When a (010) slab of HgZnTe2 (Pmc2_1) (terminated by Te over Zn, from the bulk band edges) is calculated with HSE06, the ionization energy is 5.40 eV.
We ran r2SCAN on a (010) slab of SrCaLaBiO6 (Pc) (terminated by O over O and SrO) and found that its outer atoms move out from slab middle (O) is -0.41 Å.
When a Cl atom occupying an O lattice site in LSO (lutetium oxyorthosilicate) (site 8f at 0.02 0.1 0.9, in the growth that favours it most) is calculated with r2SCAN with HSE06 band edges, the formation energy with Fermi level at valence band top (charge +1) is -2.59 eV and the formation energy with Fermi level at valence band top (charge -1) is 8.87 eV.
We ran HSE06 on the (110) surface of Zn2Ge3O8 (C2/m) (ending in O over O and Zn, from the bulk band edges) and found that its ionization energy is 8.65 eV.
We ran r2SCAN on a (001) slab of Rh5Al6 (Immm) (terminated by Rh over RhAl2) and found that its surface energy is 1.83 J/m2.
When a missing S atom in Li2SrGeS4 (I-42m) is calculated with HSE06 (remark: further charges may be stable), the transition level above valence band (+2/+1) is 1.03 eV, the transition level below conduction band (+2/+1) is 2.22 eV, the transition level above valence band (+1/0) is 1.14 eV and the transition level below conduction band (+1/0) is 2.10 eV.
When a neutral missing Au atom in CsCl-type ScAu (Au-rich) is calculated with r2SCAN, the unrelaxed formation energy is 2.07 eV and the change of net moment is 0.0 μB.
When a missing O atom in SrGa12O19 (strontium hexagallate) (P6_3/mmc) (site 6h at 0.82 0.64 0.25) is calculated with DD-RSH-CAM (remark: further charges may be stable; By its imaginary polar vibration the perfect crystal would distort at 0 K, and these numbers are for the undistorted form), the transition level above valence band (+2/+1) is 3.33 eV, the transition level below conduction band (+2/+1) is 2.02 eV, the transition level above valence band (+1/0) is 3.93 eV and the transition level below conduction band (+1/0) is 1.42 eV.
We ran r2SCAN+U+rVV10 on NiO2 (nickel dioxide) (P-3m1) and found that its layer thickness between outermost nuclei is 1.89 Å, its layer strain when freed is -0.2 %, its layer spacing in the crystal is 4.35 Å and its shortest contact between layers is 2.93 Å.
We ran HSE06 on a (100) slab of PtAsP (P2_13) (terminated by AsP over Pt, from the bulk band edges) and found that its ionization energy is 5.73 eV.
We ran r2SCAN on a (100) slab of Li3Ba2NbN4 (C2/c) (terminated by Li over Ba) and found that its empty surface states below conduction bottom is 1.05 eV and its tensile surface stress averaged over directions is 0.4 N/m.
When the Al–Si complex (Al_C–Si_C) in diamond (carbon) is calculated with r2SCAN, the transition level above valence band (+1/0) is 2.12 eV, the transition level above valence band (0/-1) is 2.76 eV and the transition level above valence band (-1/-3) is 4.55 eV.